Computed values

Task: estimate the ωB97M(2)//PBE0-D3(BJ) result for the gas-phase reaction Ni(CO)2 → Ni(CO) + CO (remark: this method missed its lab check).
Answer: BDE_298 204.6 kJ mol⁻¹

Task: estimate the ωB97M-V//PBE0-D3(BJ) result for the gas-phase reaction WCl5(OEt) → WCl5 + OEt (remark: not checked against measurements; unsure, as CCSD(T) disagrees; spin-orbit coupling is treated only roughly).
Answer: BDE_298 247.3 kJ mol⁻¹, Gibbs free energy of reaction at 298 K and 1 bar 190 kJ mol⁻¹, Gibbs free energy of reaction at 500 K and 1 bar 150 kJ mol⁻¹ and Gibbs free energy of reaction at 700 K and 1 bar 110 kJ mol⁻¹

Task: estimate the PBE0-D3(BJ) result for the gas-phase reaction Cr(CO)5(OH2) → Cr(CO)5 + H2O (remark: this method missed its lab check; a structure keeps a stray imaginary mode).
Answer: BDE_298 72.0 kJ mol⁻¹ and reaction entropy change at 298 K, 1 bar 125 J/(mol K)

Task: estimate the ωB97M(2)//PBE0-D3(BJ) result for the gas-phase reaction TiF4(CO) → TiF4 + CO (remark: not checked against measurements).
Answer: BDE_298 12.3 kJ mol⁻¹

Q: What does PBE0-D3(BJ) give for the gas-phase reaction MoCl5(OSiMe3) → MoCl5 + OSiMe3 (remark: not checked against measurements)?
A: The BDE_298 is 240.2 kJ mol⁻¹ and the reaction entropy change at 298 K, 1 bar is 185 J/(mol K).

Task: estimate the CCSD(T)//PBE0-D3(BJ) result for the gas-phase reaction GaF3(OMe2) → GaF3 + Me2O.
Answer: BDE_298 130.5 kJ mol⁻¹

Task: estimate the ωB97M-V//PBE0-D3(BJ) result for the gas-phase reaction AlEt3(NHMe2) → AlEt3 + HNMe2 (remark: this method missed its lab check).
Answer: BDE_298 118.4 kJ mol⁻¹, Gibbs free energy of reaction at 298 K and 1 bar 64 kJ mol⁻¹, Gibbs free energy of reaction at 500 K and 1 bar 28 kJ mol⁻¹ and Gibbs free energy of reaction at 700 K and 1 bar -6 kJ mol⁻¹

Q: What does CCSD(T)//PBE0-D3(BJ) give for the gas-phase reaction TaF5(C2H4) → TaF5 + C2H4 (remark: not checked against measurements)?
A: The BDE_298 is 39.7 kJ mol⁻¹.

Q: What does ωB97M(2)//PBE0-D3(BJ) give for the gas-phase reaction WCl(NMe2)5 → W(NMe2)5 + Cl (remark: the functionals disagree widely)?
A: The BDE_298 is 362.0 kJ mol⁻¹.

Task: estimate the ωB97M-V//PBE0-D3(BJ) in PySCF result for the gas-phase reaction Hf(SiMe3)Cl3 → HfCl3 + SiMe3 (remark: not checked against measurements).
Answer: BDE_298 253.2 kJ mol⁻¹

Q: What does PBE0-D3(BJ) give for the gas-phase reaction SeCl(NCO) → SeCl + NCO (remark: not checked against measurements)?
A: The BDE_298 is 244.8 kJ mol⁻¹ and the reaction entropy change at 298 K, 1 bar is 131 J/(mol K).

Q: What does ωB97M-V//PBE0-D3(BJ) give for the gas-phase reaction SiH2(thf) → SiH2 + THF (thf: tetrahydrofuran) (remark: not checked against measurements)?
A: The BDE_298 is 94.8 kJ mol⁻¹, the Gibbs free energy of reaction at 298 K and 1 bar is 51 kJ mol⁻¹, the Gibbs free energy of reaction at 500 K and 1 bar is 21 kJ mol⁻¹ and the Gibbs free energy of reaction at 700 K and 1 bar is -8 kJ mol⁻¹.

Task: estimate the r2SCAN-D4//PBE0-D3(BJ) result for the gas-phase reaction SiH2Et2 → SiH2Et + Et.
Answer: BDE_298 325.0 kJ mol⁻¹

Task: estimate the PBE0-D3(BJ) result for the gas-phase reaction SbCl3(SMe2) → SbCl3 + Me2S (remark: not checked against measurements).
Answer: BDE_298 44.3 kJ mol⁻¹ and reaction entropy change at 298 K, 1 bar 144 J/(mol K)

Q: What does ωB97M(2)//PBE0-D3(BJ) give for the gas-phase reaction Cu(hfac)2 → Cu(hfac) + hfac (hfac: hexafluoroacetylacetonato) (remark: not checked against measurements)?
A: The BDE_298 is 288.2 kJ mol⁻¹.

Task: estimate the CCSD(T)//PBE0-D3(BJ) result for the gas-phase reaction Se(CF3)2 → Se(CF3) + CF3.
Answer: BDE_298 262.6 kJ mol⁻¹

Q: What does r2SCAN-D4//PBE0-D3(BJ) give for the gas-phase reaction SnMe3(Me-amd) → SnMe2(Me-amd) + Me (Me-amd: N,N'-dimethylacetamidinato)?
A: The BDE_298 is 254.5 kJ mol⁻¹.

Task: estimate the CCSD(T)//PBE0-D3(BJ) result for the gas-phase reaction GeMe3Cl → GeMe3 + Cl.
Answer: BDE_298 433.8 kJ mol⁻¹

Task: estimate the ωB97M-V//PBE0-D3(BJ) result for the gas-phase reaction RuCpEt(CO)2 → RuCpEt(CO) + CO (remark: this method missed its lab check).
Answer: BDE_298 132.9 kJ mol⁻¹, Gibbs free energy of reaction at 298 K and 1 bar 88 kJ mol⁻¹, Gibbs free energy of reaction at 500 K and 1 bar 56 kJ mol⁻¹ and Gibbs free energy of reaction at 700 K and 1 bar 25 kJ mol⁻¹

Q: What does r2SCAN-D4//PBE0-D3(BJ) give for the gas-phase reaction Si(OMe)3(OSiH3) → Si(OMe)2(OSiH3) + OMe (remark: not checked against measurements)?
A: The BDE_298 is 481.4 kJ mol⁻¹.

Task: estimate the ωB97M-V//PBE0-D3(BJ) result for the gas-phase reaction MoF5(NHMe) → MoF5 + NHMe (remark: not checked against measurements; unsure, as CCSD(T) disagrees).
Answer: BDE_298 195.1 kJ mol⁻¹, Gibbs free energy of reaction at 298 K and 1 bar 137 kJ mol⁻¹, Gibbs free energy of reaction at 500 K and 1 bar 97 kJ mol⁻¹ and Gibbs free energy of reaction at 700 K and 1 bar 58 kJ mol⁻¹

Q: What does CCSD(T)//PBE0-D3(BJ) give for the gas-phase reaction WF(OH)5 → WF(OH)4 + OH (remark: not checked against measurements)?
A: The BDE_298 is 337.3 kJ mol⁻¹.

Task: estimate the r2SCAN-D4//PBE0-D3(BJ) result for the gas-phase reaction Ta(CH2SiMe3)Cl4 → TaCl4 + CH2SiMe3.
Answer: BDE_298 236.2 kJ mol⁻¹

Q: What does r2SCAN-D4//PBE0-D3(BJ) give for the gas-phase reaction Si(NHiPr)(NMe2)3 → Si(NMe2)3 + NHiPr (remark: not checked against measurements)?
A: The BDE_298 is 406.2 kJ mol⁻¹.